| formula | space group | system | theory | remark | result |
|---|---|---|---|---|---|
| orthorhombic AlCTa3 | #63 | - | r2SCAN, for the best-conducting or the mean polarisation | above a zero of ε1 at 0.80 eV that is too damped to count | lowest plasmon excitation energy (polarization-averaged or polarized along the best-conducting direction) 21.23 eV |
| orthorhombic S3SbSc | #62 | (001) slab | r2SCAN+rVV10 | - | VBM depth below vacuum 6.06 eV |
| tetragonal CoGa3 | #136 | - | r2SCAN | - | compression modulus 114 GPa |
| Tl2Ti2O5 | C2/m | - | HSE06 | - | computed direct band gap 3.26 eV; volumetric mass density 6.57 g cm⁻³; E_compound − E_competing phases 38 meV per atom |
| CrB-type RuTh | - | - | the Boltzmann equation for a metal (r2SCAN, scaled by Ziman's formula, with PBEsol's spin-orbit correction) | - | phonon-limited resistivity at 77 K from the Ziman formula (r2SCAN, including any spin-orbit correction) 8.48 uOhm cm |
| tetragonal Ba4C2CuLiO10 | #121 | wavelength: 170, thickness: 2000, diameter: 50, bias: 3, gap: HSE06, bands: semilocal | HSE06, with r2SCAN's spin-orbit correction | - | computed energy gap of the photodiode's absorbing layer 2.75 eV |
| monoclinic BCuSSe | #9 | - | rev-vdW-DF2 | - | formation energy from the elements -0.26 eV/atom |
| monoclinic BaIn4Se7 | #7 | (010) slab | r2SCAN+rVV10 | - | VBM depth below vacuum 5.85 eV |
| FeTiTaO6 | P42nm | - | r2SCAN+U | - | V/N 10.9 Å³/atom |
| Al2MnO4 spinel | - | - | r2SCAN+U | - | mean free path at which the normalized cumulative κph reaches 0.5 at 300 K in r²SCAN+U BTE calculations 57.7 nm; four-phonon contribution to the total scattering rate of heat-carrying phonons at 300 K (BTE, r2SCAN+U) 2.7 % |
| double perovskite Ca2FeO6W | #14 | - | PBEsol+DMFT at 600 K with no U on the anions, paramagnetic, at long wavelengths | - | long-wavelength refractive index from DMFT 2.38 |
| tetragonal Pt6TbZr | #123 | - | r2SCAN | - | volumetric mass density 17.63 g cm⁻³; E_compound − E_competing phases -4 meV per atom; DOS at EF 0.39 per eV per atom |
| orthorhombic Cu2In2S5Zn | #21 | element: S | the Bethe-Salpeter equation for an X-ray absorption spectrum (on r2SCAN's bands) | at one of S's 3 sites | S K-edge XANES first-peak cross section (BSE) 0.26 Mb |
| orthorhombic Ag6Ba5 | #65 | - | r2SCAN | - | volumetric mass density 5.78 g cm⁻³; E_compound − E_competing phases 10 meV per atom; atomisation energy per atom 2.75 eV/atom; DOS at EF 0.61 per eV per atom |
| tetragonal BeTe2Zn | #115 | - | at 0 K, r2SCAN | - | maximum rij^S 1.89 pm/V; largest clamped electro-optic figure of merit n³r/ε with ε along the field 3.99 pm/V; constant-strain EO figure of merit n³r in the most favorable direction 37.8 pm/V |
| monoclinic AuCa2O6Ta | #11 | - | HSE06 with spin-orbit coupling where it matters, averaged at 300 K, over all directions | - | average hole effective mass (HSE06) 2.96 m_e |